Simulation summary

La2NbO5 (I4/m), neutral antisite La on the Nb sublattice, 32-atom supercell, referenced to the pure elements
functional: PBEsol
defect formation enthalpy ΔHf: 0.44 eV

Al7As4GaSb4 (R3m), Sn substitutional on Sb (site 2 of 4), substituted fraction x = 1/12
functional: TM
remark: doubtful: it includes the strain energy of another functional's geometry
substitutional energy: 0.72 eV

MgSnZr6 (P-6m2), Hf substitutional on Zr (site 1 of 2), substituted fraction x = 1/18
functional: PBEsol
D(E) averaged from about 0.4 eV below to about 0.4 eV above EF: 0.891 states/eV per atom

S4Ti5 (I4/m)
functional: PBEsol+DMFT
largest long-lived d-shell local moment in the paramagnetic state: 0.214 Bohr magnetons
highest instantaneous on-site magnetic moment of the d electrons: 1.623 Bohr magnetons
quasiparticle mass renormalisation: 1.245

Ti3NbC2N2 (Pm), neutral Ti vacancy (site 2 of 4), 32-atom cell
functional: PBEsol
D(E) averaged from about 0.4 eV below to about 0.4 eV above EF: 0.297 states/eV per atom

Cu5Mg, (110) film, around 10 Å thick, {311} surface in the parent cubic setting, substitutional Ag on the outermost Cu sites
functional: HSE06
vacuum work function: 4.17 eV

NbO9Sr3Ti2 (P-3m1), Cl substitutional on O (next to 2 Ti), substituted fraction x = 1/27
functional: r2SCAN
cell length a: 5.631 Å
c-axis lattice parameter: 6.907 Å
mean dopant-site bond length (CN = 2): 2.362 Å
relative change in volume per atom: 2.902 %

MoPt4Rh4 (I4/mmm), neutral antisite Rh on the Pt sublattice, supercell size: 27 atoms
functional: r2SCAN
average outward displacement of the defect's nearest neighbors: -0.019 Å
maximum host-atom displacement Δr_max: 0.038 Å